First-principles data

We ran r2SCAN meta-GGA on Zn2Ti Laves phase and found that its net magnetic moment μ is 0.46 Bohr magnetons per atom.

We ran r2SCAN+rVV10 on antiperovskite InNi3N and found that its net magnetic moment μ is 0.00 Bohr magnetons per atom.

We ran r2SCAN meta-GGA on Ca4ReN4 in P-1 and found that its net magnetic moment μ is 0.00 Bohr magnetons per atom.

When ZrCoP in Pnma is calculated with r2SCAN+rVV10, the net magnetic moment μ is 0.00 Bohr magnetons per atom.